Within r2SCAN with a full core hole, an O atom (neighbours Zn at 1.84 Å (which has 3 O), Ga at 1.86 Å (4 O), Zn at 1.90 Å (4 O); 3.05 Å from the defect) at an O vacancy (charge +2; the missing O was bonded to 2 Ga and 1 Zn; nearest metals Zn at 2.8 Å, Ga at 3.0 Å, Ga at 3.1 Å, Ga at 3.1 Å and Zn at 3.1 Å) in low-density amorphous InGaZnO$_{4}$ (5.24 g/cm³) (1 eV smearing, energy calibration from the experimental ZnO peak position) (remark: not checked against measurements; a learned potential made the glass; includes a lasting rearrangement of the glass) is found to have an absolute height of the 1st of 3 peaks in the oxygen K-edge absorption spectrum of 1.18 Mb, an O K-edge XAS peak cross-section (peak 2 of 3) of 0.52 Mb and an O K-edge XANES intensity at the top of peak 3 of 3 (as a cross section) of 0.49 Mb. Within r2SCAN+rVV10, Ge-doped t-Hf$_{0.5}$Zr$_{0.5}$O$_{2}$ (P42/nmc, 6.25% Ge on cation sites) (lattice-matched to the polar phase's (111) plane under +3% biaxial strain, own minimum-energy orientation, cation disorder from a single Hf$_{15}$Zr$_{15}$Ge$_{2}$O$_{64}$ SQS) (remark: the tetragonal cell is distorted, and is tetragonal only on average) is found to have an O effective coordination number of 3.0 and an average bond length l$_{av}$ of O of 2.098 Å. Within B2GP-PLYP-D3(BJ)//ωB97X-D3(BJ), the gas-phase dissociative ionization e⁻ + AlMe(Me-amd) → Al(Me-amd)⁺ + CH3 + 2 e⁻ (Me-amd: N,N'-dimethylacetamidinato) (remark: not checked against measurements) is found to have a thermodynamic energy threshold E$_{thr}$ at 0 K of 8.49 eV. the electron-induced dipolar dissociation of gaseous VO$_{2}$(OH) into VO$_{2}$⁺ and OH⁻ was studied in CCSD(T)//ωB97X-D3(BJ) (remark: not checked against measurements; some of this molecule's thresholds have a large triples correction), where its thermodynamic energy threshold E$_{thr}$ at 0 K equals 11.39 eV. Within r2SCAN+rVV10//rev-vdW-DF2, the decomposition of surface-bound CH$_{3}$CH$_{2}$CH$_{2}$CH to surface-bound CH$_{3}$CH$_{2}$CH$_{2}$C and hydrogen adatom on Rh(111) (remark: not checked against measurements; the slab's lower magnetic state isn't used) is found to have a reaction energy with each species adsorbed separately of -0.85 eV. substitutional Ge on the In site in freestanding InSe monolayer was studied in hybrid DFT (HSE06) (remark: such sites, shapes and spins missed their lab check), where its total magnetic moment (spin only) in charge state +1 equals 0.0 μB, its nearest-neighbor distance of the Ge atom (to Se) in the +1 charge state equals 2.43 Å, its net Bader charge of Ge in the +1 charge state equals 0.65 e, its total magnetic moment (spin only) in charge state 0 equals 1 μB, its nearest-neighbor distance of the Ge atom (to Se) in the 0 charge state equals 2.54 Å and its net Bader charge of Ge in the 0 charge state equals 0.58 e. a single Al vacancy on Al$_{3}$Hf(101) (D0_22 phase, Al termination) (bulk-truncated surface, most stable termination) was studied in PBEsol + transition-state theory with r2SCAN vibrations (remark: the same calculation in r2SCAN missed its lab check on pure metals' adatoms), where its log10 of the [010]-direction defect diffusion coefficient in cm²/s at 300 °C equals -6.3, its log10 of the mass-transfer surface diffusivity δ$_{s}$·D$_{s}$ in cm^3/s along [010] at 100 °C, stoichiometric composition equals -19.9, its log10 of the mass-transfer surface diffusivity δ$_{s}$·D$_{s}$ in cm^3/s along [010] at 300 °C, stoichiometric composition equals -16.3 and its log10 of the mass-transfer surface diffusivity δ$_{s}$·D$_{s}$ in cm^3/s along [010] at 400 °C, stoichiometric composition equals -15.3. Si at the Σ9 symmetric tilt grain boundary with [1$\bar{1}$0] tilt axis and (114) habit plane in fcc Ir (Ir substitutional site, 2.7 Å off the boundary plane, 1 solute/1.25 nm²) was studied in DFT (r2SCAN) (remark: this method missed its lab check), where its E$_{seg}$ vs. substitutional solute in bulk Ir (E$_{seg}$ < 0: segregation favored) equals -0.68 eV. Within a collision-limit estimate on PBE0-D3(BJ), the gas-phase reaction Si(NH2)(OMe)3 → Si(NH2)(OMe)2 + OMe (remark: not checked against measurements) is found to have a log10 of the upper-bound first-order rate constant (s⁻¹) in the high-pressure limit at 200 °C of -33.9, a log10 of the upper-bound first-order rate constant (s⁻¹) in the high-pressure limit at 300 °C of -24.6 and a log10 of the upper-bound first-order rate constant (s⁻¹) in the high-pressure limit at 400 °C of -18.1. Within r2SCAN+rVV10//rev-vdW-DF2, Mo((CH3)3CN) adsorbed on Mo/Si-terminated tetragonal MoSi2(110) (remark: the same calculation in rev-vdW-DF2 missed its lab check) is found to have an energy of formation from Mo(s), CH$_{4}$(g), NH$_{3}$(g) and H$_{2}$(g) of 3.71 eV. CH$_{3}$ on α-cristobalite SiO$_{2}$(101) with 2.4 trimethylsiloxy and 2.4 OH groups per nm² (coverage 0.61 × 10¹⁴ cm⁻², molecular state) was studied in ωB97M-V//r2SCAN+rVV10 (remark: not checked against measurements; distant slab atoms move, so it may depend on the cell's size; one of several forms of this termination; at best metastable, as a reacted form is lower in r2SCAN+rVV10), where its adsorption energy, negative when adsorption is favourable equals -0.27 eV. Within DFT (r2SCAN), Mg at the Rh/TiN coincidence phase boundary with (111) planes facing each other and Ti-terminated TiN (substituting on the most open Rh site, one solute atom per 1.00 nm², matched at 16:13 surface cells, rotated by 13.9°, TiN strained by -0.4% and -0.4%) (remark: not checked against measurements; an idealized interface, with no sites tried inside the TiN) is found to have an E$_{seg}$ vs. substitutional solute in bulk Rh (E$_{seg}$ < 0: segregation favored) of 0.90 eV. Substitutional Y ($\mathrm{Y_{C}}$) in diamond (C) (charge-state-specific ground-state geometry) was studied in DD-r2SCAN (remark: the spin is unsure), where its charge-state +1 relaxation volume, Fermi level pinned to the valence band edge equals 16.9 Å³, its relaxation volume (charge state +1, electron reservoir at the CBM) equals 17.8 Å³, its (dE_f/dε_∥)_min over orientations, (001) biaxial strain, tension positive, q = +1, E$_{F}$ = E$_{VBM}$ equals -888 meV/%, its upper bound over defect orientations of the formation energy change per unit tensile biaxial strain in the (001) plane, charge +1, Fermi level at VBM equals -885 meV/%, its dE_f/dε for uniaxial stress ∥ [110] (ε > 0 in tension, q = +1, E$_{F}$ = E$_{VBM}$, min. over orientations) equals -573 meV/% and its max. dE_f/dε over orientations (uniaxial stress ∥ [110], tensile ε > 0, q = +1, E$_{F}$ = E$_{VBM}$) equals -306 meV/%. Within r2SCAN on r2SCAN+rVV10 geometries, the reaction Al-O + CH3OH → Al-OCH3 + H-O of one molecule with one Al-O bond in a-Al$_{2}$O$_{3}$ (for a single typical 1.91 Å bond, target Al 5-fold coordinated by O, leaving O 4-fold by Al at 91°, 92° and 156° to the bond) (remark: the same calculation in r2SCAN+rVV10 missed its lab check on reaction energies; a learned potential made the glass; other bonds change too; the search is unsure in glasses with a metal; the attacked bond doesn't fully break; includes a lasting rearrangement of the glass) is found to have a Δ$_{r}$E relative to the infinitely separated molecule and glass, negative if exoergic of 3.86 eV. Within HSE06 on r2SCAN+rVV10 geometries, antipolar orthorhombic (Pbca) ZrO2 with Sr on 3.12% of the cation sites and compensating vacancies on 1.56% of the O sites (clamped to the polar phase's (001) plane at -1% biaxial strain, in its own lowest orientation, one quasi-random Zr31SrO63 cell) (remark: not checked against measurements) is found to have a calculated band gap (counting any defect levels) of 5.36 eV. Within r2SCAN+rVV10//rev-vdW-DF2, the cyclo-CH$_{2}$CH$_{2}$CHCHCH adsorption structure on W(110) (remark: the same calculation in rev-vdW-DF2 missed its lab check) is found to have a formation energy referenced to gas-phase CH$_{4}$ and H$_{2}$ of 3.60 eV. An inhibitor layer of ethanol (bound by EtOH → C2H5O* + ½ H2) on bare Ru(0001) (1.57 nm² cell) was studied in optB88-vdW//r2SCAN+rVV10 (remark: r2SCAN+rVV10 missed its lab check on layers' densities and losses), where its incremental reaction energy per molecule from 4.4 to 5.1 molecules per nm² equals -0.45 eV, its incremental reaction energy per molecule from 5.1 to 5.7 molecules per nm² equals -0.47 eV and its incremental reaction energy per molecule from 5.7 to 6.3 molecules per nm² equals -0.23 eV. Within DFT (r2SCAN), Al at the Ir/TiN coincidence phase boundary with (111) planes facing each other and N-terminated TiN (Γ = 1/1.02 atoms/nm², 16:13 interface supercell, twisted by 13.9°, TiN lattice strained 0.8% and 0.8%) (remark: not checked against measurements; an idealized interface, with no sites tried inside the TiN) is found to have a solute segregation energy to the free TiN fracture surface relative to a substitutional site in bulk Ir (negative if bound) of -0.18 eV. Within ωB97M-V//r2SCAN+rVV10 with a CCSD(T) cluster correction, the reaction N-H* + Si(nPr)Cl3 → N-Si(nPr)Cl2* + HCl (first ligand exchange) on β-Si$_{3}$N$_{4}$(0001) surface with 6.0 NH$_{2}$/nm² and 6.0 NH/nm² (surface supercell of 1.50 nm²) (remark: r2SCAN+rVV10 missed its lab check on barriers; other bonds change too) is found to have an E$_{a}$,rev (from adsorbed products) of 1.14 eV and an overall activation energy, largest rise from any state to a later one, with desorption included of 0.86 eV. Within CCSD(T)//PBE0-D3(BJ), the gas-phase reaction Pb(OH)3 → Pb(OH)2 + OH (remark: not checked against measurements) is found to have a reaction enthalpy for bond cleavage at 298 K of 77.7 kJ/mol. Within DFT (r2SCAN), monoclinic ZrO$_{2}$ (P21/c) alloyed with Gd and Ta at 6.25% and 6.25% of the metal sites, respectively (0 GPa, Zr$_{28}$Gd$_{2}$Ta$_{2}$O$_{64}$ quasirandom supercell, single configuration) (remark: not checked against measurements) is found to have a ΔE relative to the polar Pca2_1 phase of -41.5 meV per formula unit. Within PBEsol (partly with r2SCAN force constants) + T-matrix and Boltzmann transport, a Zr-on-Ga substitution ($\mathrm{Zr_{Ga}}$) in wurtzite GaN (P6$_{3}$mc) (charge state +1, free-carrier scattering neglected, defect concentration 1 × 10²⁰ cm⁻³, directionally averaged) (remark: the same calculation in r2SCAN missed its lab check on dopants that give free carriers; the defect's scattering is probably a little low; from a small supercell, whose images affect the defect strongly) is found to have a κ$_{lat}$(200 K) of 211 W/m-K, a κ$_{lat}$(400 K) of 112 W/m-K and a κ$_{lat}$(600 K) of 76.5 W/m-K. Ir in an interstitial position ($\mathrm{Ir_{i}}$) in 4H-SiC (net spin moment: 0 μB for charge +1, 1 μB for charge 0) was studied in HISS (remark: other motions may carry the capture; such barriers missed their lab check, and real ones can be far lower), where its Marcus activation energy for electron capture by the defect in charge state +1 equals 0.26 eV. Within DFT (r2SCAN), wurtzite GaN co-doped with Be (16.7% of cation sites) and Sn (16.7% of cation sites) (0 GPa, Ga$_{32}$Be$_{8}$Sn$_{8}$N$_{48}$ quasirandom supercell, single configuration) (remark: the same calculation in HSE06 missed its lab check) is found to have a calculated band gap (counting any defect levels) of 1.49 eV.